Relaxed structures from a DFT study of the ligand transfer O* + BF3 → O-BF2* + F*, which hands F to a top Mg atom (originally bonded to 5 O) on bare MgO(100)

They can include metastable forms and reference structures, such as a clean host or a free molecule. Learned potentials proposed many of the starting structures, and made any amorphous part.

A slab (BF3Mg48O48), relaxed in r2SCAN+rVV10 with the first 32 atoms held:
100
Lattice="11.8655 0 0 0 11.8655 0 0 0 20" pbc="T T F"
O 1.464 1.476 6
O 4.431 1.476 6
O 7.397 1.476 6
O 10.364 1.476 6
Mg 2.948 2.96 6.04
Mg 5.915 2.96 6.04
Mg 8.881 2.96 6.04
Mg 11.847 2.96 6.04
O 1.464 4.442 6
O 4.431 4.442 6
O 7.397 4.442 6
O 10.364 4.442 6
Mg 2.948 5.926 6.04
Mg 5.915 5.926 6.04
Mg 8.881 5.926 6.04
Mg 11.847 5.926 6.04
O 1.464 7.408 6
O 4.431 7.408 6
O 7.397 7.408 6
O 10.364 7.408 6
Mg 2.948 8.892 6.04
Mg 5.915 8.892 6.04
Mg 8.881 8.892 6.04
Mg 11.847 8.892 6.04
O 1.464 10.375 6
O 4.431 10.375 6
O 7.397 10.375 6
O 10.364 10.375 6
Mg 2.948 11.859 6.04
Mg 5.915 11.859 6.04
Mg 8.881 11.859 6.04
Mg 11.847 11.859 6.04
Mg 1.465 1.48 8.14
Mg 4.436 1.471 8.118
Mg 7.397 1.474 8.118
Mg 10.359 1.471 8.118
O 5.914 2.958 8.115
O 8.881 2.958 8.115
Mg 1.465 4.431 8.088
Mg 4.431 4.441 8.132
Mg 7.397 4.444 8.113
Mg 10.364 4.441 8.132
O -0.001 5.911 8.144
O 2.93 5.911 8.144
O 5.914 5.931 8.113
O 8.881 5.931 8.113
Mg 1.465 7.411 8.126
Mg 4.437 7.415 8.116
Mg 7.397 7.412 8.117
Mg 10.358 7.415 8.116
O 2.95 8.89 8.115
O 5.916 8.893 8.116
O 8.879 8.893 8.116
O 11.845 8.89 8.114
Mg 1.465 10.377 8.114
Mg 4.434 10.376 8.118
Mg 7.397 10.376 8.116
Mg 10.361 10.376 8.118
O 2.952 11.857 8.114
O 5.917 11.856 8.114
O 8.878 11.855 8.114
O 11.844 11.857 8.114
O 2.937 2.973 8.152
O 11.858 2.973 8.152
O 1.465 1.463 10.21
O 4.46 1.453 10.226
O 7.397 1.478 10.231
O 10.335 1.453 10.226
Mg 5.93 2.962 10.198
Mg 8.865 2.962 10.198
O 7.397 4.444 10.229
O 4.442 4.459 10.209
O 10.353 4.459 10.209
Mg 5.925 5.926 10.196
Mg 8.869 5.926 10.196
Mg 3.008 5.996 10.227
Mg 11.787 5.996 10.227
O 1.465 7.412 10.214
O 4.443 7.426 10.233
O 7.398 7.41 10.233
O 10.352 7.426 10.233
Mg 2.947 8.906 10.198
Mg 5.918 8.897 10.201
Mg 8.877 8.897 10.201
Mg 11.848 8.905 10.198
O 1.465 10.371 10.229
O 4.431 10.374 10.233
O 7.397 10.375 10.235
O 10.364 10.374 10.233
Mg 2.946 11.847 10.198
Mg 11.85 11.846 10.198
Mg 5.919 11.855 10.2
Mg 8.876 11.855 10.2
Mg 3.042 2.877 10.282
Mg 11.753 2.876 10.281
O 1.464 4.466 10.446
B 1.464 4.224 11.88
F 0.319 3.437 12.22
F 2.609 3.439 12.221
F 1.462 5.411 12.591

A slab (BF3Mg48O48), relaxed in r2SCAN+rVV10 with the first 32 atoms held:
100
Lattice="11.8655 0 0 0 11.8655 0 0 0 20" pbc="T T F"
O 1.464 1.476 6
O 4.431 1.476 6
O 7.397 1.476 6
O 10.364 1.476 6
Mg 2.948 2.96 6.04
Mg 5.915 2.96 6.04
Mg 8.881 2.96 6.04
Mg 11.847 2.96 6.04
O 1.464 4.442 6
O 4.431 4.442 6
O 7.397 4.442 6
O 10.364 4.442 6
Mg 2.948 5.926 6.04
Mg 5.915 5.926 6.04
Mg 8.881 5.926 6.04
Mg 11.847 5.926 6.04
O 1.464 7.408 6
O 4.431 7.408 6
O 7.397 7.408 6
O 10.364 7.408 6
Mg 2.948 8.892 6.04
Mg 5.915 8.892 6.04
Mg 8.881 8.892 6.04
Mg 11.847 8.892 6.04
O 1.464 10.375 6
O 4.431 10.375 6
O 7.397 10.375 6
O 10.364 10.375 6
Mg 2.948 11.859 6.04
Mg 5.915 11.859 6.04
Mg 8.881 11.859 6.04
Mg 11.847 11.859 6.04
Mg 7.371 1.493 8.008
O 5.956 -0.001 8.133
Mg 1.494 1.499 8.143
Mg 4.43 1.513 8.145
Mg 10.366 1.477 8.145
O 5.945 2.931 8.12
O 2.947 2.957 8.112
O 11.835 2.958 8.137
Mg 1.498 4.427 8.146
Mg 4.427 4.42 8.128
Mg 10.381 4.46 8.116
O 2.935 5.941 8.101
O 5.932 5.937 8.106
O 8.879 5.915 8.132
O 11.847 5.925 8.122
Mg 1.467 7.404 8.111
Mg 4.426 7.399 8.113
Mg 7.397 7.403 8.11
Mg 10.37 7.404 8.123
O 2.944 8.892 8.109
O 5.919 8.899 8.114
O 8.884 8.9 8.123
O 11.845 8.892 8.115
Mg 1.467 10.377 8.118
Mg 4.414 10.364 8.103
Mg 7.399 10.372 8.126
Mg 10.379 10.366 8.119
O 2.942 11.847 8.111
O 11.835 11.864 8.135
O 8.853 0.023 8.176
O 8.852 2.934 8.167
Mg 7.355 4.423 8.162
O 4.475 1.375 10.146
O 4.423 4.558 10.117
Mg 0.02 2.971 10.217
Mg 8.955 3.083 10.199
O 10.383 4.467 10.241
Mg -0.001 5.932 10.21
Mg 2.952 5.934 10.189
Mg 5.899 5.943 10.182
Mg 8.877 5.947 10.214
O 1.464 7.415 10.231
O 4.432 7.43 10.223
O 7.4 7.416 10.233
O 10.364 7.41 10.241
Mg 2.944 8.884 10.194
Mg 5.903 8.868 10.192
Mg 8.884 8.866 10.2
Mg 11.862 8.882 10.201
O 4.414 10.335 10.223
O 10.391 10.347 10.239
O 1.467 10.373 10.233
O 7.391 10.402 10.238
Mg 5.808 11.756 10.171
Mg 0.014 11.856 10.216
Mg 2.943 11.863 10.193
O 1.459 1.473 10.274
O 10.307 1.489 10.27
O 7.393 4.417 10.301
O 1.465 4.45 10.271
Mg 8.982 11.74 10.262
Mg 3 2.975 10.517
Mg 5.643 3.062 10.638
O 7.361 1.489 10.857
B 7.705 1.307 12.136
F 4.262 2.987 12.109
F 8.509 0.263 12.457
F 7.36 2.101 13.132

A slab (BF3Mg48O48), relaxed in r2SCAN+rVV10 with the first 32 atoms held:
100
Lattice="11.8655 0 0 0 11.8655 0 0 0 20" pbc="T T F"
O 1.464 1.476 6
O 4.431 1.476 6
O 7.397 1.476 6
O 10.364 1.476 6
Mg 2.948 2.96 6.04
Mg 5.915 2.96 6.04
Mg 8.881 2.96 6.04
Mg 11.847 2.96 6.04
O 1.464 4.442 6
O 4.431 4.442 6
O 7.397 4.442 6
O 10.364 4.442 6
Mg 2.948 5.926 6.04
Mg 5.915 5.926 6.04
Mg 8.881 5.926 6.04
Mg 11.847 5.926 6.04
O 1.464 7.408 6
O 4.431 7.408 6
O 7.397 7.408 6
O 10.364 7.408 6
Mg 2.948 8.892 6.04
Mg 5.915 8.892 6.04
Mg 8.881 8.892 6.04
Mg 11.847 8.892 6.04
O 1.464 10.375 6
O 4.431 10.375 6
O 7.397 10.375 6
O 10.364 10.375 6
Mg 2.948 11.859 6.04
Mg 5.915 11.859 6.04
Mg 8.881 11.859 6.04
Mg 11.847 11.859 6.04
Mg 7.381 1.503 8.008
Mg 1.471 1.477 8.11
Mg 10.367 1.474 8.126
O 2.936 2.941 8.106
O 5.942 2.929 8.121
O 8.874 2.917 8.133
O 11.84 2.955 8.114
Mg 1.474 4.448 8.113
Mg 4.454 4.447 8.128
Mg 7.361 4.444 8.145
Mg 10.375 4.46 8.104
O 2.932 5.939 8.101
O 5.916 5.927 8.112
O 8.892 5.931 8.111
O 11.847 5.93 8.109
Mg 1.47 7.406 8.111
Mg 4.446 7.376 8.146
Mg 7.374 7.38 8.143
Mg 10.362 7.406 8.118
O 2.948 8.892 8.122
O 5.916 8.904 8.137
O 8.875 8.903 8.135
O 11.847 8.893 8.115
Mg 1.47 10.369 8.123
Mg 4.414 10.358 8.116
Mg 7.396 10.373 8.145
Mg 10.373 10.36 8.119
O 2.959 11.86 8.132
O 11.839 11.855 8.123
O 5.939 0.022 8.166
O 8.85 0.02 8.176
Mg 4.45 1.518 8.162
O 7.498 4.399 10.146
O 4.315 4.451 10.117
O 1.457 1.474 10.232
O 10.337 1.482 10.239
Mg 0.005 2.971 10.192
Mg 2.93 2.974 10.183
Mg 8.982 3.066 10.172
O 1.443 4.442 10.223
O 10.404 4.459 10.223
Mg 2.94 5.922 10.19
Mg 8.876 5.93 10.193
Mg 11.855 5.93 10.194
O 1.458 7.41 10.231
O 10.366 7.407 10.233
Mg 2.942 8.874 10.21
Mg 5.902 8.853 10.217
Mg 8.883 8.859 10.216
Mg 11.857 8.876 10.2
O 10.392 10.348 10.239
O 1.464 10.376 10.241
O 4.406 10.357 10.241
Mg 5.791 11.785 10.199
Mg 0.008 11.855 10.2
Mg 2.927 11.862 10.215
O 4.456 1.481 10.301
O 4.423 7.409 10.271
O 7.401 7.414 10.274
O 7.385 10.432 10.27
Mg 8.999 11.757 10.262
Mg 5.899 5.874 10.517
Mg 5.812 3.231 10.638
O 7.384 1.513 10.857
B 7.566 1.169 12.136
F 5.886 4.611 12.109
F 8.609 0.363 12.457
F 6.774 1.517 13.133
